DFT results

Compound	Space group	System	Theory	Remark	Electron effective mass [m₀]
C₂₀H₁₆Br₂	P1̄, No. 2	biaxial ε∥ = -1.6%, (001) plane	rVV10	-	1.43
MgCd3Te4	R3m	-	mBJ	-	0.16
CdBe2ZnS4	P3m1	-	DFT-PBEsol	-	0.27
BSe	R-3m	at 1 GPa	rev-vdW-DF2	-	0.32
In₂Ga₃AlAs₆	C222, No. 21	biaxial ε∥ = -1.5%, (001) plane	DFT-PBEsol	doubtful: the gap is so narrow that the bands may be inverted	0.03
BaSiN₂	I4̄2d, No. 122	-	DFT-PBEsol	doubtful: two programs disagree under PBEsol	1.13
SrPb₅Se₆	C2/m, No. 12	-	DFT-PBEsol	-	0.17
pyrite-type platinum pernitride	-	biaxial ε∥ = -0.8%, (001) plane	DFT-r2SCAN	doubtful	0.62
Cd₅HgS₃Te₃	Cm, No. 8	-	HLE17	-	0.14
Ruddlesden-Popper strontium orthotitanate	-	biaxial ε∥ = +0.5%, (001) plane	DFT (LDA)	doubtful	0.59
C12H9NOS2	P21/c	at 1 GPa	rVV10	doubtful: the cell isn't fully relaxed	3.38
Cd₂GeSe₄	I4̄, No. 82	-	DFT-r2SCAN	-	0.15
BaGa2O4	Pnma	-	DFT-r2SCAN	-	0.36
Cs₅AuO₂Te	P4/mmm, No. 123	-	DFT-PBEsol	doubtful	0.56
strontium nitride hydride (Sr₂NH)	Fd3̄m, No. 227	with the lattice vectors of Sr₂NF	r²SCAN+D3(BJ)	-	0.71
TiSnS4	P-4m2	-	DFT-r2SCAN	-	0.53
Ge₄RuP₄	P1, No. 1	uniaxial [100] strain of -0.75%	DFT-PBEsol	doubtful	0.22
GeAs₄STe₆	P3̄m1, No. 164	-	r²SCAN+rVV10	-	0.19
KYIn₂Cl₆	R3, No. 146	[11̄00]–[0001] shear strain: +3%	DFT-HSE06	doubtful	0.89
LiZnCdGaSe4	I-4	+2.25% biaxial strain in the (110) plane	DFT-PBEsol	-	0.13
delafossite silver indium oxide	-	biaxial ε∥ = -3%, (112̄0) plane	GAM	-	0.28
HHgOF	Pmn2₁, No. 31	-	DFT-PBEsol	doubtful: the gap is so narrow that the bands may be inverted	0.46
NaCoC4O4	I-4m2	-	BEEF-vdW	-	1.99
PbHfSiO₅	C2/c, No. 15	biaxial ε∥ = +0.75%, (100) plane	DFT-r2SCAN	doubtful	1.40